Calculated properties

At the MVS level, cubic Ir3Cd7 (Im-3m) shows a density of states N(E) averaged over approximately EF ± 0.4 eV of 0.477 states/eV per atom. According to PBEsol, cubic Fe9Se8 (Fm-3m) (remark: doubtful) has a density of states N(E) averaged over approximately EF ± 0.4 eV of 0.891 states/eV per atom, a spin polarisation in the vicinity of the Fermi level of -50.92 % and a largest local magnetic moment (spin contribution) of 1.883 μ_B. According to r²SCAN, rhombohedral Pb3Si13 (R3m) has a density of states N(E) averaged over approximately EF ± 0.4 eV of 0.127 states/eV per atom. According to rVV10, trigonal Sn2VMo2Se10 (P-3m1) (in the Sn2VMo2S10 lattice) has a density of states N(E) averaged over approximately EF ± 0.4 eV of 0.516 states/eV per atom, a spin polarisation in the vicinity of the Fermi level of 19.52 % and a largest local magnetic moment (spin contribution) of 1.178 μ_B. At the r²SCAN+D3(BJ) level, triclinic C12H12Br4CuN2 (P-1) (at 4 gigapascals) shows a density of states N(E) averaged over approximately EF ± 0.4 eV of 0.080 states/eV per atom. According to r²SCAN, TaNbCN (P-1) has a density of states N(E) averaged over approximately EF ± 0.4 eV of 0.284 states/eV per atom. According to optPBE-vdW, monoclinic Co2Fe5Ni5 (C2/m) has a density of states N(E) averaged over approximately EF ± 0.4 eV of 0.983 states/eV per atom, a spin polarisation in the vicinity of the Fermi level of -49.23 % and a largest local magnetic moment (spin contribution) of 2.655 μ_B. According to r²SCAN, triclinic NbZrW2C4 (P-1) has a density of states N(E) averaged over approximately EF ± 0.4 eV of 0.358 states/eV per atom and a configurational energy (P2/m ordering taken as zero) of 25.67 meV atom⁻¹. At the optB88-vdW level, orthorhombic VMo3B4 (Cmc21) (ordered, space group Cmc21, 40% unlike pairs) shows a density of states N(E) averaged over approximately EF ± 0.4 eV of 0.534 states/eV per atom. At the r²SCAN level, rhombohedral UCo3 (R-3m) ((0001) biaxial strain, ε = +3%) shows a density of states N(E) averaged over approximately EF ± 0.4 eV of 1.558 states/eV per atom, a strain energy of 29.33 meV atom⁻¹ and a ⟨σ∥⟩ (tension positive) of 11.41 GPa. At the HSE06 level, Hf6CuAuAl4 (I4/mmm) shows a density of states N(E) averaged over approximately EF ± 0.4 eV of 0.566 states/eV per atom. At the r²SCAN level, CoPtPdCu (P4mm) (spins up-up-down) shows a density of states N(E) averaged over approximately EF ± 0.4 eV of 0.690 states/eV per atom, a spin polarisation in the vicinity of the Fermi level of -13.53 %, a largest local magnetic moment (spin contribution) of 2.180 μ_B and an E − E(parallel-spin start) of 105.7 meV per Co atom.